{"compound": "KB₆", "space_group": "Pm-3m", "method": "r2SCAN+D3(BJ)", "density of states within about 0.2 eV of the Fermi level [states/eV per atom]": 0.203}
{"compound": "Ta4Mn3", "space_group": "I4/mmm", "method": "PET-OMat-S (machine-learned potential)", "lowest optical phonon at the zone centre (negative if imaginary) [cm⁻¹]": 66.61}
{"compound": "Eu2AuGe", "space_group": "Fm-3m", "system": "+1.5% shear strain between [001] and [110]", "method": "PET-OMat-S (machine-learned potential)", "energy relative to the unstrained cell [meV/atom]": 0.499, "shear stress [GPa]": 0.407}
{"compound": "NaScTe2", "space_group": "R-3m", "system": "on the lattice of NaLuTe2", "method": "GGA-PBEsol", "mean distance to the nearest neighbour [Å]": 3.029, "mean distance from the Sc site to its 6 nearest neighbours [Å]": 2.953}
{"compound": "ZrNb₂MoC₄", "space_group": "R-3m", "method": "PET-OMAD-S (machine-learned potential)", "formation energy [eV/atom]": -0.5}
{"compound": "Sc₂LiAgS₄", "space_group": "Ima2", "method": "MS2", "electron effective mass [m_e]": 0.72}
{"compound": "Sn₂Te₃", "space_group": "P1", "system": "+1% biaxial strain in the (001) plane", "method": "GGA-PBEsol", "volume [Å³/atom]": 31}
{"compound": "MnFe8Pd2Ni", "space_group": "Pmm2", "system": "+2.4% uniaxial strain along [001], other dimensions held", "method": "GGA-PBEsol", "remark": "doubtful", "mean distance to the nearest neighbour [Å]": 2.505, "shortest distance from Pd to its first shell of neighbours [Å]": 2.541, "longest distance from Pd to its first shell of neighbours [Å]": 2.647}
{"compound": "SnGeSi6", "space_group": "I-4", "system": "+2.4% biaxial strain in the (100) plane, other dimensions held", "method": "r2SCAN-L", "electron effective mass [m_e]": 0.29}
{"compound": "Mg₅Ni₆Al", "space_group": "Immm", "method": "r2SCAN+rVV10", "formation energy [eV/atom]": -0.2}
{"compound": "PdO₂F₂", "space_group": "P-1", "system": "+1.6% biaxial strain in the (100) plane", "method": "r2SCAN+D3(BJ)", "longest distance from O to its first shell of neighbours [Å]": 1.291, "strain normal to the (100) plane [%]": -1.964}
{"compound": "LiBiO₃", "space_group": "R3c", "method": "GGA-PBEsol", "remark": "without LO-TO splitting", "highest zone-center phonon [cm-1]": 612}
{"compound": "AlB3P4", "space_group": "R3m", "method": "DFT-LDA", "density of states within about 0.2 eV of the Fermi level [states/eV per atom]": 0.071}
{"compound": "FeCo2Se4", "space_group": "C2/m", "method": "SevenNet-l3i5 (machine-learned potential)", "formation energy [eV/atom]": -0.3}
{"compound": "Zr₈Cu₂FeNi", "space_group": "P422", "method": "BEEF-vdW", "density of states within about 0.4 eV of the Fermi level [states/eV per atom]": 1.261}
{"compound": "Sr₂CoPd₃Al₄", "space_group": "P-4m2", "method": "GGA-PBEsol", "magnetic moment [μB/atom]": 0.0}
{"compound": "Pt3Se4Te2", "space_group": "Cm", "system": "at 1.5 GPa", "method": "rMS-RPBEl", "calculated band gap [eV]": 0.0}
{"compound": "Pb2GeO4", "space_group": "I4/mmm", "system": "on the lattice of Ca2GeO4", "method": "MS0", "median energy of the optical transitions [eV]": 6.583}
{"compound": "TaAu₅", "space_group": "P4/mmm", "system": "+0.75% uniaxial strain along [100]", "method": "PET-OMat-S (machine-learned potential)", "volume [Å³/atom]": 18}
{"compound": "KScSSe", "space_group": "R3m", "method": "DFT-LDA", "bulk modulus [GPa]": 55}
{"compound": "Mg₂GeO₄", "space_group": "I-42d", "method": "rigid-ion Morse (force field)", "shear modulus (Hill average) [GPa]": 31.61, "Young's modulus (Hill average) [GPa]": 86.08, "elastic constant C11 [GPa]": 118.1, "elastic constant C12 [GPa]": 80.79, "elastic constant C13 [GPa]": 110.4, "elastic constant C33 [GPa]": 160.8, "measured": "Mg2GeO4 (spinel, Fd-3m): shear modulus 110 GPa (single crystal, 298 K)"}
{"compound": "LaInSeTe", "space_group": "R3m", "method": "GGA-PBEsol", "static dielectric constant": 23}
{"compound": "Mo2O2ICl7", "space_group": "P1", "system": "+1.5% biaxial strain in the (100) plane", "method": "rev-vdW-DF2", "volume [Å³/atom]": 25}
{"compound": "CaAt₂", "space_group": "P-3m1", "system": "+3% biaxial strain in the (0001) plane", "method": "LDA (VWN)", "hole mass (harmonic mean over directions) [m_e]": 0.550}